First-principles data

| formula | space group | case | method | remark | result |
|---|---|---|---|---|---|
| Mo(110) with one threefold-site O atom per two top-layer Mo atoms (2×1 periodicity) | - | Cl atom (in Cl4Ta; bonded to Ta, and to Mo of the surface) of reacted TaCl5 (split into Cl4Ta (on Mo and O) and Cl (on Mo)), adsorbed at a surface density of 0.89 × 10¹⁴ per cm² | r2SCAN ΔSCF on r2SCAN+rVV10 geometries | its lab check passed, but had no case like this; other products may be lower | Cl 2p3/2 BE (vs. E<sub>F</sub>, one-point calibration to experiment) 198.94 eV |
| O vacancy–Cl complex near the amorphous Al<sub>2</sub>O<sub>3</sub>/bixbyite In<sub>2</sub>O<sub>3</sub>(001) interface | - | depth in a-Al<sub>2</sub>O<sub>3</sub> = 5.2 Å, relative to interface 1 | DFT-HSE06 | one site in one model; shallow levels aren't counted | charge state stable throughout the bixbyite In<sub>2</sub>O<sub>3</sub> bandgap 1 e |
| the aqueous equilibrium [NbO(O2)(OH)(H2O)3] ⇌ [NbO(O2)(OH)2(H2O)2]⁻ + H⁺ | - | ligand, in any protonation state: peroxide | ωB97M-V/C-PCM//B3LYP-D4 with no outer waters and a literature proton hydration energy | the same calculation in ωB97M-V/SMD missed its lab check | −log₁₀ K<sub>a</sub> (T = 25 °C) 3.4 |
| Zr<sub>5</sub>Sb<sub>3</sub>P | #193 | r²SCAN geometry | PBEsol + Boltzmann transport with a constant relaxation time | the same calculation in r2SCAN missed its lab check on Hall coefficients for a constant mean free path | ordinary low-field Hall coefficient R<sub>H</sub> for B ∥ a at 295 K (negative for electrons) -7.00 ×10⁻¹⁰ m³/C; low-field ordinary R<sub>H</sub> (295 K, H ∥ c) -15.7 ×10⁻¹⁰ m³/C; ordinary ⟨R<sub>H</sub>⟩ (295 K, B → 0, orientation average) -9.91 ×10⁻¹⁰ m³/C |
| cubic strontium titanium oxide | #221 | substitutional lithium on the strontium site | DFT-HSE06 | - | nearest-neighbour distance d<sub>NN</sub> of Li (neighbour: O), charge +1 1.99 angstrom; Δr(Li) from the lattice site, q = +1 0.74 angstrom; nearest-neighbour distance d<sub>NN</sub> of Li (neighbour: O), charge -1 2.09 angstrom; Δr(Li) from the lattice site, q = -1 1.06 angstrom |
| InGaZnO4 | P2/m | Sn on In's site next to Zn on Ga's site, Ga and Zn ordered in rows, charge 0, on the In site with 6 O at 2.17 to 2.23 Å, atom: Zn with 5 O at 1.97 to 2.29 Å, part of the defect | r2SCAN ΔSCF | such values missed their lab check, which had only other elements | Zn 2p core-level binding energy shift from the defect-free crystal -0.25 eV; initial-state Zn 2p binding-energy shift with respect to the pristine crystal -0.26 eV; final-state contribution to the Zn 2p core-level shift relative to the perfect crystal 0.01 eV |
| alpha-quartz SiO2 | P3221 | Ag on Si's site, in its lowest form at each charge | DFT-r2SCAN | the supercell may bias an open shell's anisotropy; not checked against measurements | change in formation energy per unit tensile biaxial strain in the (001) plane for charge state -2 with the Fermi level at the valence band maximum -120 meV/%; strain derivative of the defect formation energy for uniaxial stress along [100] (tensile strain positive), charge state -2, E<sub>F</sub> at the VBM, minimum over defect orientations -62 meV/%; max. dE_f/dε over orientations (uniaxial stress ∥ [100], tensile ε > 0, q = -2, E<sub>F</sub> = E<sub>VBM</sub>) -27 meV/% |
| Si–O bond cleavage in SiF<sub>3</sub>-OB(OH)<sub>2</sub> (a borosilicate glass cluster model) by OH⁻ in aqueous solution | - | with 3 extra explicit water molecules and 1 M etchant, via an associative route | r2SCAN-D4/SMD//B3LYP-D4 | this method missed its lab check | ΔG<sub>PC</sub> relative to isolated reactants (T = 25 °C) -83.0 kJ/mol |
| P substituting for Co at the coincidence interface of Si-terminated CoSi2(111) with Ta-terminated WC-type TaN(0001) | - | Γ = 1/0.86 atoms/nm², 7:12 interface supercell, twisted by 10.9°, TaN lattice strained -2.2% and -2.2% | DFT-r2SCAN | not checked against measurements; an idealized interface, with no sites tried inside the TaN | E<sub>seg</sub>,min (from a substitutional site in bulk CoSi<sub>2</sub>, negative if bound) -0.04 eV |
| CHCCHO adsorbed on Cu(111) | - | - | rev-vdW-DF2 | this method missed its lab check | adsorption energy ΔE<sub>ads</sub> (exothermic negative) -1.77 eV; E<sub>form</sub> (ref. CH<sub>4</sub>(g), H<sub>2</sub>O(g), H<sub>2</sub>(g)) 5.15 eV |
| iridium | #225 | boron interstitial migration, rate-limiting transition state for 3D diffusion, B adjacent to 4 Ir | DFT-r2SCAN | - | d<sub>min</sub>(B-Ir) 1.89 angstrom; distance from B to the nearest ideal Ir lattice site 1.59 angstrom; jump length λ of the boron atom 1.66 angstrom |
| initially unpassivated ruthenium (0001) surface with nitrogen adsorbed to an areal density of 15.9 atoms/nm² | - | reaction 1/2 N2(g) → N(surface), 0.76 nm² slab cell | rev-vdW-DF2//r2SCAN+rVV10 | r2SCAN+rVV10 missed its lab check; a rebuilt layer, which a real surface needn't reach | average reaction energy from zero to this coverage -0.09 eV; mean reaction energy between 11.9 nm⁻² and this coverage 0.52 eV |
| rhodium monosilicide | #62 | random distribution of interstitial oxygen, 3.0 defects per 100 lattice sites | DFT-PBEsol | many defects may have changed form on relaxing | density of states at the Fermi level 0.33 states/(eV atom) |
| bare monoclinic ZrO2(-111) | - | etch step *OH + *OH → *O + H2O(g) (H2O forming from OH and a neighbouring OH; once the site has reacted with 2 HBr), 1.33 nm² cell | RPBE//r2SCAN+rVV10 | not checked against measurements; a higher saddle may lie on the way; the initial surface may have a lower form; the saddle covers only a later part of the step; the saddle covers only part of the step | barrier for the reverse step, starting from the adsorbed products 0.59 eV |
| the gas-phase protolysis Ta((CH3)3CN)(N(CH3)2)3 + HCl → Ta((CH3)3CN)(N(CH3)2)2Cl + HN(CH3)2 | - | - | PBE0-D3(BJ)//ωB97X-D3(BJ) | the same calculation in ωB97M-V missed its lab check on transition metals' reaction enthalpies | heat of reaction ΔH at 298 K -94.9 kJ/mol |
| polar orthorhombic (Pca21) HfO2 | - | (101) film at +2% biaxial strain, uniform polarization reversal with the polar and spacer layers swapping roles | DFT-PBEsol | not checked against measurements | ½ΔP on switching, c-axis component 49.2 μC/cm2 |
| 5-layer stack of WSe2 in AbA CaC AbA BaB AbA stacking | - | stacking listed bottom to top, anions in uppercase | r2SCAN+rVV10 | - | vdW gap d<sub>vdW</sub> between layers 1 and 2 from the bottom (atomic plane to atomic plane) 3.280 angstrom; vdW gap d<sub>vdW</sub> between layers 2 and 3 from the bottom (atomic plane to atomic plane) 3.272 angstrom; vdW gap d<sub>vdW</sub> between layers 3 and 4 from the bottom (atomic plane to atomic plane) 3.259 angstrom; vdW gap d<sub>vdW</sub> between layers 4 and 5 from the bottom (atomic plane to atomic plane) 3.266 angstrom |
| Sb-doped antipolar orthorhombic Pbca Hf<sub>0.5</sub>Zr<sub>0.5</sub>O<sub>2</sub> with 6.25% Sb on the cation sites and 1.56% charge-compensating O vacancies on the O sites | - | cell and ions relaxed to zero stress, single Hf<sub>15</sub>Zr<sub>15</sub>Sb<sub>2</sub>O<sub>63</sub> SQS cell | r2SCAN+rVV10 | - | effective coordination number of O 3.4; average bond length l<sub>av</sub> of O 2.141 angstrom |
| amorphous In-Ga-Zn oxide (In:Ga:Zn = 3:1:2) | - | Zn atom (bonded to 4 O; 3.98 Å from the defect) at an O vacancy (charge 0; the missing O was bonded to 2 In and 1 Ga; nearest metals In at 1.7 Å, In at 1.9 Å, Ga at 2.3 Å, In at 3.3 Å and In at 3.7 Å) | DFT-r2SCAN | such values missed their lab check; a learned potential made the glass; it may ionize in a larger cell | C_Q(⁶⁷Zn) -22.2 MHz; electric-field-gradient (EFG) asymmetry η 0.72 |
| isolated system of one neutral sodium atom and one neutral argon atom | - | lowest state identified, atoms colliding head-on, vs. initial relative kinetic energy | scalar-relativistic Hartree-Fock | not checked against measurements | minimum interatomic separation R<sub>min</sub> in a collision at 1 eV 2.180 angstrom; minimum interatomic separation R<sub>min</sub> in a collision at 3 eV 1.852 angstrom; minimum interatomic separation R<sub>min</sub> in a collision at 10 eV 1.525 angstrom; minimum interatomic separation R<sub>min</sub> in a collision at 30 eV 1.216 angstrom; minimum interatomic separation R<sub>min</sub> in a collision at 100 eV 0.846 angstrom; minimum interatomic separation R<sub>min</sub> in a collision at 300 eV 0.606 angstrom |
| gas-phase DEA reaction RuF2(OH) + e⁻ → RuF(OH) + F⁻ | - | - | B2GP-PLYP-D3(BJ)//ωB97X-D3(BJ) | not checked against measurements | minimum energy thermochemically required for the reaction at 0 K 0.11 eV |
| gas-phase dissociative ionization e⁻ + RuCpH(CO)2 → RuCpH(CO) + CO⁺ + 2 e⁻ | - | - | r2SCAN-D4//ωB97X-D3(BJ) | not checked against measurements | minimum energy thermochemically required for the reaction at 0 K 16.57 eV |
| gaseous Ir(EtCp)2⁺ | - | cation of: bis(ethylcyclopentadienyl)iridium | ωB97M-V//ωB97X-D3(BJ) | - | ground-state spin multiplicity (2S + 1) 1 |
| pristine (001) facet of anatase TiO<sub>2</sub> | - | etch step CH3Cl(g) → CH3 (on 1 O) + Cl (on 1 Ti) (CH3Cl breaking its C-Cl bond), 1.28 nm² slab cell | r2SCAN+rVV10 | not checked against measurements | activation barrier relative to the adsorbed state 0.84 eV; ΔE<sub>TS</sub> (relative to the separated reactants) 0.21 eV; backward reaction barrier 1.70 eV |